B2 ScRu (Pm-3m), +1% biaxial strain in the (001) plane, other dimensions held; r2SCAN; ρ0λ within the basal plane 6.636 10⁻¹⁶ Ω m²; out-of-plane (c-axis) ρλ product 6.469 10⁻¹⁶ Ω m²; E_strain 3.439 meV/atom; average in-plane normal stress (+ tensile, − compressive) 3.366 GPa
Pt-Cu compound Pt3Cu (#187), fixed Ru3Cu cell; PBEsol; ρ0λ within the basal plane 4.540 10⁻¹⁶ Ω m²; out-of-plane (c-axis) ρλ product 7.868 10⁻¹⁶ Ω m²
platinum antimonide (PtSb) (#194), fixed NiSb cell; r2SCAN; ρ0λ within the basal plane 11.10 10⁻¹⁶ Ω m²; out-of-plane (c-axis) ρλ product 10.59 10⁻¹⁶ Ω m²
B1 lanthanum monosulfide, -2.4% (001) biaxial strain; PBEsol; ρ0λ within the basal plane 10.44 10⁻¹⁶ Ω m²; out-of-plane (c-axis) ρλ product 11.61 10⁻¹⁶ Ω m²; E_strain 23.38 meV/atom; average in-plane normal stress (+ tensile, − compressive) -6.798 GPa